When interstitial Ru in α-Al2O3 (R-3c) (in the lowest form on its migration path) is calculated with DFT (PBEsol) (remark: a rival form or path lies close; not checked against measurements), the relaxation volume (charge +1, Fermi level at the valence band top) is 16.1 Å³ and the relaxation volume (charge +1, Fermi level at the conduction band bottom) is 24.3 Å³.
When B on C's site next to interstitial H in 3C-SiC (F-43m) (in its lowest form at each charge) is calculated with HSE06 hybrid DFT (remark: not checked against measurements), the relaxation volume (charge 0) is 6.3 Å³, the slope of the formation energy with tensile biaxial strain in the (001) plane (charge 0, minimum over orientations) is -169 meV/%, the slope of the formation energy with tensile biaxial strain in the (001) plane (charge 0, maximum over orientations) is -96 meV/%, the slope of the formation energy with tensile strain under uniaxial stress along [110] (charge 0, minimum over orientations) is -100 meV/% and the slope of the formation energy with tensile strain under uniaxial stress along [110] (charge 0, maximum over orientations) is -51 meV/%.
When vanadium on a lattice site in fcc iridium is calculated with DFT (PBEsol) (remark: this method missed its lab check), the relaxation volume is -1.5 Å³, the slope of the formation energy with tensile biaxial strain in the (111) plane is 53 meV/% and the slope of the formation energy with tensile strain under uniaxial stress along [100] is 15 meV/%.
We ran HSEsol on a pair made of Li incorporated on the Zn sublattice and Si incorporated on the Ga sublattice in InGaZnO$_4$ (IGZO) (P2/m, No. 10) (cation-ordered supercell, global-minimum configuration found per charge state) (remark: not checked against measurements) and found that its relaxation volume (charge +1, Fermi level at the valence band top) is -1.6 Å³ and its relaxation volume (charge +1, Fermi level at the conduction band bottom) is 2.1 Å³.
When P migration by the interstitial mechanism in TiAl (P4/mmm) (at the highest saddle for diffusion in three dimensions, P next to 3 Al and 3 Ti, host Al displaced off the lattice sites) is calculated with r2SCAN meta-GGA (remark: run without spin, though r2SCAN would give the crystal moments; rough, from a coarse k-mesh), the relaxation volume is 22.0 Å³.
We ran r2SCAN meta-GGA on a pair made of Si incorporated on the Ga sublattice and a P vacancy in 3C-gallium phosphide (lowest formation energy configuration for each q) (remark: the pair may not be bound; not checked against measurements) and found that its relaxation volume (charge +2, Fermi level at the valence band top) is 1.6 Å³, its relaxation volume (charge +2, Fermi level at the conduction band bottom) is -4.5 Å³, its slope of the formation energy with tensile biaxial strain in the (001) plane (charge +2, Fermi level at the valence band top) is -10 meV/%, its slope of the formation energy with tensile strain under uniaxial stress along [110] (charge +2, Fermi level at the valence band top, minimum over orientations) is -8 meV/% and its slope of the formation energy with tensile strain under uniaxial stress along [110] (charge +2, Fermi level at the valence band top, maximum over orientations) is -2 meV/%.
We ran DD-r²SCAN on a Rh interstitial in wurtzite gallium nitride (lowest formation energy configuration for each q) (remark: not checked against measurements) and found that its relaxation volume (charge 0) is 19.8 Å³, its slope of the formation energy with tensile biaxial strain in the (001) plane (charge 0) is -400 meV/%, its slope of the formation energy with tensile strain under uniaxial stress along [100] (charge 0, minimum over orientations) is -157 meV/% and its slope of the formation energy with tensile strain under uniaxial stress along [100] (charge 0, maximum over orientations) is -116 meV/%.
When Al incorporated on the Si sublattice in TiSi$_2$ (titanium disilicide) (Cmcm, No. 63) (Si 4c site with nearest-neighbor Si at 2.51 Å) is calculated with r2SCAN meta-GGA, the relaxation volume (216-site supercell) is 2.3 Å³, the distance from the defect atom to the nearest Si atom is 2.53 Å and the Bader charge of the Al defect atom is 1.30 e.